Simulation summary

| compound | space group | case | theory | result |
|---|---|---|---|---|
| monoclinic La8Sc2Sb2SeS3 | C2/m | - | SG4 | mean density of states in a window of roughly ±0.4 eV centred on EF 1.163 states/eV per atom |
| hexagonal HfMoN2 | P-6m2 | at p = 4 GPa | r²SCAN | V/N 11 A^3/atom |
| triclinic Te2O3F2 | P-1 | - | HSE06+BSE | EB of the lowest-lying direct exciton 0.595 eV; lowest bright exciton energy 4.251 eV; strong optical absorption onset E_onset at 10 μm⁻¹ 4.085 eV; spectral reflectance at 589 nm 14.83 %; real refractive index (589 nm) 2.252 |
| TlInTe | C2/m | - | GGA-PBEsol | V/N 32 A^3/atom |
| D019 Ni3Sn | - | uniaxial [0001] strain of +1% | r²SCAN | mean density of states in a window of roughly ±0.2 eV centred on EF 0.588 states/eV per atom; strain energy per atom 0.982 meV per atom; longitudinal stress in uniaxial tension (+) or compression (−) 2.543 GPa |
| CIF3 | Cmc21 | -0.75% biaxial strain in the (010) plane | rev-vdW-DF2 | V/N 20 A^3/atom |
| hexagonal Hf2InP | P6_3/mmc | - | SevenNet-0 (machine-learned potential) | formation energy per atom -0.8 eV per atom |
| hexagonal VAu3 | P6_3/mmc | - | r²SCAN | lattice parameter a 5.815 angstrom; unit-cell edge length c 4.666 angstrom; density 15.60 g cm⁻³; mean distance to the closest neighbouring atom 2.858 angstrom |
| Ba2MgSe2F2 | P-4m2 | - | r²SCAN | density 4.776 g cm⁻³; mean distance to the closest neighbouring atom 2.628 angstrom; lattice parameter a 4.228 angstrom; unit-cell edge length c 9.626 angstrom; mean distance d_avg of the 4 nearest atoms from the Mg site 2.625 angstrom |
| hexagonal ZrNbC2 | P-6m2 | at p = 5 GPa | HSE | mean density of states in a window of roughly ±0.2 eV centred on EF 0.416 states/eV per atom; mean magnitude of the group velocity on the Fermi surface 5.525 10⁵ m/s |
| triclinic C14H4S12 | P-1 | at p = 6 GPa | r2SCAN+rVV10 | calculated lowest direct bandgap 0.683 eV |
| MgHg2Se3 | P-3m1 | - | M06-SX | calculated band gap Eg 0.0 eV |
| rhombohedral Hf2SnSe6 | R-3 | - | r2SCAN+D3(BJ) | formation energy per atom -1.1 eV per atom |
| rhombohedral GaB4N3P2 | R3m | - | r²SCAN | strong optical absorption onset E_onset at 10 μm⁻¹ 4.319 eV; spectral reflectance at 589 nm 21.68 %; real refractive index (589 nm) 2.742; optical constant k at λ = 589 nm 0.023; real refractive index (193 nm) 3.353; optical constant k at λ = 193 nm 1.201 |
| cubic IrCo | Pm-3m | cell parameters taken from IrAl | HSE | magnetic moment 1.7 μB/atom |
| Fe6AlSnC2 | P4/mmm | P4/mmm order with 33% unlike pairs | HSE | mean density of states in a window of roughly ±0.4 eV centred on EF 0.293 states/eV per atom; spin polarization around the Fermi energy -38.56 %; largest on-site spin moment 2.570 μB |